First-principles data

MnN (I4/mmm), +1% biaxial strain in the (100) plane | DFT-r2SCAN | DOS within ~0.4 eV of EF 0.302 states/eV per atom | largest local spin magnetic moment μ_spin 3.490 μ_B | total energy per atom referenced to zero strain 2.685 meV atom⁻¹ | mean biaxial stress (tension positive) 4.554 GPa; vs experimental value: unstrained MnN (θ, tetragonally distorted rocksalt, I4/mmm): ordered moment 3.3 μB (for Mn, 298 K, neutron powder diffraction)
orthorhombic Ni7PtPdFe3 (Pmmm, No. 47) | r2SCAN+rVV10 | DOS within ~0.4 eV of EF 0.651 states/eV per atom | spin polarization near EF -53.67 % | largest local spin magnetic moment μ_spin 3.321 μ_B
TaSe2 (P-6m2), +4.5% biaxial strain in the (0001) plane | DFT (LDA) | DOS within ~0.4 eV of EF 0.737 states/eV per atom
hexagonal Mn3GeN2 (P6_3/mmc, No. 194) | AM05+SOC | DOS within ~0.4 eV of EF 0.718 states/eV per atom | largest local spin magnetic moment μ_spin 3.084 μ_B | maximum absolute m_orb over all atomic sites 0.007 μ_B
Mg2Sn5S5Se2 (R3m) | OFR2 | DOS within ~0.4 eV of EF 0.062 states/eV per atom
Ca4Al4P4CN3 (I4mm) | DFT-r2SCAN | DOS within ~0.4 eV of EF 0.278 states/eV per atom
orthorhombic In3AgAu3Sb2 (F222, No. 22) | DFT-PBEsol | DOS within ~0.4 eV of EF 0.332 states/eV per atom
trigonal GaCo3Mn2 (P-3m1, No. 164) | SOGGA | DOS within ~0.4 eV of EF 0.711 states/eV per atom | spin polarization near EF 71.21 % | largest local spin magnetic moment μ_spin 2.639 μ_B
orthorhombic RhCoTiSi (Cmmm, No. 65), -1% biaxial strain in the (001) plane | WC | DOS within ~0.4 eV of EF 0.680 states/eV per atom
orthorhombic PbRhSc (Pnma, No. 62) | DFT-HSE06 | DOS within ~0.4 eV of EF 0.298 states/eV per atom
TiPtSe4 (P-3m1), on the lattice of TiPtS4 | BEEF-vdW | DOS within ~0.4 eV of EF 0.314 states/eV per atom
HfNb6C2N5 (Imm2) | DFT-r2SCAN | DOS within ~0.4 eV of EF 0.403 states/eV per atom